We ran r2SCAN+rVV10 on the reaction S(g) → S(surface) on bare Mo(110) following sulfur adsorption, 3.6 × 10¹⁴ cm⁻² S added (lateral cell area of 0.84 nm²) (remark: this method missed its lab check) and found that its average reaction energy from zero to this coverage is -6.55 eV.

When BCl3(s) (molecular crystal, SG P63/m, 2 f.u./primitive cell) is calculated with r2SCAN-D4//rev-vdW-DF2 (remark: the same calculation in rev-vdW-DF2 missed its lab check on differences between like compounds; melting and decomposition are ignored), the decimal logarithm of the saturated vapour pressure in Pa at -150 °C is -0.9, the decimal logarithm of the saturated vapour pressure in Pa at -100 °C is 3.2, the decimal logarithm of the saturated vapour pressure in Pa at -50 °C is 5.4, the decimal logarithm of the saturated vapour pressure in Pa at 25 °C is 7.3 and the T_sub(P_vap = 1 Torr) is 156 K.

We ran r²SCAN on a freestanding [111]-oriented nanowire, 0.57 nm in diameter, of elemental tantalum (Im-3m) (periodic cell containing 4 atoms) (remark: partly reconstructed from the ideal cut; magnetic here, unlike the bulk, perhaps spuriously) and found that its max. site magnetic moment is 0.26 μB, its minimum atomic magnetic moment m_min (negative when opposite to the largest moment) is 0.10 μB and its signed sum of atomic magnetic moments in the 4-atom cell is 0.71 μB.

We ran r²SCAN on the (011) surface of TiSi2 (Fddd) (C54 structure, axes b < a < c, 16.7 Å slab, relaxed in the 1×1 cell, cut between atomic planes 2.08 Å apart, with Ti and Si outermost on both sides, for the Si atom 0.02 Å below the outermost atom) (remark: r2SCAN probably overstates the clean faces' magnetism) and found that its vertical shift from the bulk lattice site (positive towards the vacuum) is -0.08 Å, its in-plane shift Δr∥ from the bulk lattice site is 0.59 Å, its Bader effective charge Q is -0.46 e and its shortest Si-Si interatomic distance is 2.491 Å.

We ran CCSD(T)//ωB97X-D3(BJ) (ωB97X-V for some structures) on the reaction of MoF6 with HCOOH to form Mo(HCOO)F5 and HF in the gas phase (remark: the same calculation in ωB97M-V missed its lab check on activation energies; its basis overbinds saddles with such heavy atoms, so the barrier is probably too low) and found that its singlet TS enthalpy relative to isolated reactants (T = 298 K) is 38.5 kJ/mol.

We ran r2SCAN+rVV10 on one N2 molecule on free-standing monolayer h-BN with a ten-atom hole (two fused rings) whose 8 rim atoms each carry one H (the relaxed defect's two sides differ, and one is called the upper) (remark: r2SCAN+rVV10 missed its lab check on the few such cases measured) and found that its ΔETS for permeation (vs. free gas) is 0.197 eV, its adsorption energy (in its physisorption well on the upper side, negative if bound) is -0.116 eV, its adsorption energy (in its physisorption well on the way out below, negative if bound) is -0.119 eV and its barrier to pass through the sheet from its physisorption well on the upper side is 0.31 eV.

When the C11b MoSi2 (101)[010] symmetric tilt grain boundary is calculated with RPBE (remark: not checked against measurements), the grain boundary energy per unit area is 0.603 J m⁻².

When a cluster of 6 Mn atoms on the bare TiN(100) surface (most stable configuration found, no reaction with the surface) is calculated with r2SCAN+rVV10 (remark: this method missed its lab check), the cluster binding energy per atom vs. separated adatoms on the surface (positive = bound) is 0.96 eV, the detachment energy of one atom to an isolated adatom is 1.06 eV, the per-atom atomisation energy of the adsorbed cluster into gas-phase atoms, leaving the clean slab is 2.57 eV, the dissociation energy into adsorbed 4-atom and 2-atom clusters is 1.47 eV and the dissociation energy into adsorbed 3-atom and 3-atom clusters is 2.16 eV.

When F on O's site next to Mg on Ga's site in β-Ga2O3 (C2/m) (in its lowest form at each charge) is calculated with DD-r2SCAN (remark: the supercell may bias an open shell's anisotropy; not checked against measurements), the lowest principal value of the defect elastic dipole, q = +1, Fermi energy at the valence-band maximum (expansion positive) is 3.9 eV, the intermediate principal component of the defect elastic dipole in charge state +1, Fermi energy at the valence-band maximum, positive for a defect that expands the host is 6.3 eV and the highest elastic dipole principal value for the defect with charge +1, Fermi level at the top of the valence band (expansion positive) is 7.9 eV.

We ran DD-PBE0 on HSE06 geometries on Ag_i in quartz (silicon(IV) oxide) (P3_221) (charge +2, spin 1/2, about C2 symmetry, nucleus: Ag with 6 O at 2.06 to 2.50 Å, part of the defect and with the most spin) and found that its spin density integrated over the atom's Voronoi cell is 0.622 electrons.

When the aqueous cleavage of the W-O bond of WO2(OH)-OWO2OH (a cluster model of WO3) by H2SO4 (3 further explicit waters, etchant at 1 mol/L, its parts already together, a path on which the metal first binds the new group) is calculated with PBE0-D3(BJ)/SMD//B3LYP-D4 (remark: this method missed its lab check; a lower path may exist; the metal has fewer neighbors than in many solids, so may react far more easily than its film; the metal may hold too few waters; ωB97M-V's barriers on metals are below measured ones; forms with a further bridge, which can be much lower, were left out), the Δ‡G at 25 °C (greatest increase from the reactants or any preceding local minimum) is 40.5 kJ/mol and the log10 of the Eyring rate constant per bond (s⁻¹) at 25 °C and 1 M preassociated etchant is 5.7.

We ran rev-vdW-DF2 on CHC adsorbed on W(110) and found that its q_Bader(ads) is -1.44 e, its work function change upon adsorption at one adsorbate per 1.14 nm² is -0.12 eV and its ω_max of the adsorbate (harmonic) is 2948 cm-1.